Computed values

r2SCAN+rVV10 run on unsupported (110) nanosheet comprising 6 cationic layers of t-Hf0.5Zr0.5O2 (P42/nmc), indexed on a 3.6 × 3.6 × 5.2 Å cell, Hf and Zr in alternate planes, with 1 H2O taken up on each face per 26 Å² cell (remark: not checked against measurements; it may have no barrier to the lower form; only metastable) finished: mean cation Bader charge in cation layer 1 (counted from the surface, mean of both faces) = 2.65 e, mean cation Bader charge in cation layer 2 (counted from the surface, mean of both faces) = 2.67 e, mean cation Bader charge in cation layer 3 (counted from the surface, mean of both faces) = 2.67 e
r2SCAN+rVV10 run on a free-standing (111) film of 5 cation layers cut from cubic P-43m ZrO2, at +3% biaxial strain, bare, held to its symmetry (remark: not checked against measurements; keeps its phase only while its symmetry is held) finished: mean cation Bader charge in cation layer 1 (counted from the polarization's positive face) = 2.67 e, mean cation Bader charge in cation layer 2 (counted from the polarization's positive face) = 2.70 e, mean cation Bader charge in cation layer 3 (counted from the polarization's positive face) = 2.70 e, mean cation Bader charge in cation layer 4 (counted from the polarization's positive face) = 2.70 e, mean cation Bader charge in cation layer 5 (counted from the polarization's positive face) = 2.66 e
r2SCAN+rVV10 run on unsupported (112) nanosheet comprising 8 cationic layers of t-HfO2 (P42/nmc), indexed on a 3.6 × 3.6 × 5.2 Å cell, with 4 H2O taken up on each face per 36 Å² cell (remark: not checked against measurements; it may have no barrier to the lower form; only metastable) finished: mean cation Bader charge in cation layer 1 (counted from the surface, mean of both faces) = 2.67 e, mean cation Bader charge in cation layer 2 (counted from the surface, mean of both faces) = 2.67 e, mean cation Bader charge in cation layer 3 (counted from the surface, mean of both faces) = 2.67 e, mean cation Bader charge in cation layer 4 (counted from the surface, mean of both faces) = 2.67 e
r2SCAN+rVV10 run on a free-standing (001) film of 10 cation layers cut from rutile (P42/mnm) TiO2, 2×2 cell, with 12 H2O taken up on each face per 84 Å² cell (remark: not checked against measurements; some molecules are loosely bound and turn easily; sensitive to the arrangement of H) finished: mean cation Bader charge in cation layer 1 (counted from the face with the higher vacuum level) = 2.37 e, mean cation Bader charge in cation layer 2 (counted from the face with the higher vacuum level) = 2.37 e, mean cation Bader charge in cation layer 3 (counted from the face with the higher vacuum level) = 2.36 e, mean cation Bader charge in cation layer 4 (counted from the face with the higher vacuum level) = 2.37 e, mean cation Bader charge in cation layer 5 (counted from the face with the higher vacuum level) = 2.37 e, mean cation Bader charge in cation layer 6 (counted from the face with the higher vacuum level) = 2.37 e
r2SCAN+rVV10 run on 6-cation-layer free-standing (100) slab of C2/m θ-Al2O3, indexed on a 11.8 × 2.9 × 5.6 Å cell, 2×1 cell, with 2 NH3 taken up on each face per 33 Å² cell (remark: not checked against measurements) finished: mean cation Bader charge in cation layer 1 (counted from the surface, mean of both faces) = 2.50 e, mean cation Bader charge in cation layer 2 (counted from the surface, mean of both faces) = 2.51 e, mean cation Bader charge in cation layer 3 (counted from the surface, mean of both faces) = 2.51 e